[DFT-r2SCAN] wurtzite AlN in P63mc, Sc on Al's site next to Si on Al's site: transition level above valence band (+1/0) = 4.50 eV, transition level above valence band (0/-1) = 4.77 eV
[DFT-HSE06] monoclinic ZrO2, fluorine interstitial next to magnesium replacing zirconium (remark: Mg_Zr–F_i can rearrange into a lower defect): metastable transition level above valence band (-2/-3) = 1.95 eV, metastable transition level below conduction band (-2/-3) = 3.26 eV
[r2SCAN+rVV10 with HSE06 band edges] CuScSb2S5 in Cmc21, Mg on Sc's site, in the growth that favours it most (remark: further charges may be stable): formation energy with Fermi level in mid gap = 0.43 eV
[DFT-HSE06] monoclinic Al2Si2O7 in C2/m, hydrogen interstitial (remark: The perfect crystal gains by a distortion that a defect or a carrier set off in another calculation, so it is probably unstable at 0 K, and these numbers are for the undistorted form): transition level above valence band (+1/-1) = 4.96 eV, transition level below conduction band (+1/-1) = 2.33 eV
[r2SCAN with HSE06 band edges] tetragonal ordered CuIn0.5Al0.5Se2 in I-42m, neodymium replacing indium, defect formation energy minimized over growth conditions: formation energy with Fermi level at valence band top (charge 0) = 1.04 eV
[r2SCAN+U] spinel ZnMn2O4, (0 0 1) surface, terminated by half a plane of Zn over Mn2O4: outer atoms move out from slab middle (Zn) = -0.79 Å
[DFT-r2SCAN] orthorhombic Na4Ag2BiP in Amm2, neutral vacant bismuth site, Bi-rich chemical potentials: unrelaxed formation energy = 2.71 eV
[r2SCAN+U] triple perovskite Ba3CoNb2O9, (01-12) surface, terminated by half a plane of O over BaNbO, from the bulk band edges: electron affinity = 2.59 eV
[r2SCAN with HSE06 band edges] Bi4V2O11 in P-1, O vacancy, site 2i at 0.44 0.81 0.14, in the growth that favours it most (remark: further charges may be stable): formation energy with Fermi level at valence band top (charge +2) = -3.61 eV, formation energy with Fermi level at valence band top (charge +1) = -1.39 eV
[DFT-r2SCAN] V3Se4 in C2/m, (20-1) surface, ending in Se over VSe: tensile surface stress averaged over directions = 0.8 N/m
[r2SCAN+rVV10] Mg0.75Zn0.25Se in P6_3mc, substitutionally disordered alloy: volume = 25.1 Å³ per atom
[r2SCAN+rVV10 with HSE06 band edges] 2H ε-GaSe, nitrogen replacing selenium, 2i, frac. coords. 2/3 1/3 0.15: emission width at 300 K (electron capture at charge 0) = 0.23 eV
[DFT-r2SCAN] orthorhombic ScHfGe2 in Amm2, (0 0 1) surface, terminated by Ge over Sc: work function = 4.63 eV
[DFT-r2SCAN] monoclinic SrLa3Cr4O12 in Cm, (1 1 -1) surface, terminated by La2O4 over 2 Cr: work function = 2.52 eV
[DFT-HSE06] alpha-quartz SiO2 in P3221, Hf on Si's site next to a vacancy of Si (remark: Hf_Si–v_Si can rearrange into a lower defect): binding energy (positive if they attract) (between neutral defects) = 2.41 eV
[r2SCAN+rVV10 with HSE06 band edges] orthorhombic Ba2CaBi2 in Cmc2_1, bismuth self-interstitial, defect formation energy minimized over growth conditions: formation energy with Fermi level in mid gap = 1.80 eV